First-principles data

* Y$_{5}$Al$_{2}$As in I4/mcm: DFT-r2SCAN lightness in the CIE L*a*b* color space 74, redness (a*) 0.00, yellowness (b*) 8, chroma C* 8
* MgPd$_{4}$Bi in C2/m: DFT-r2SCAN lightness in the CIE L*a*b* color space 81, redness (a*) 0.00, yellowness (b*) 6, chroma C* 6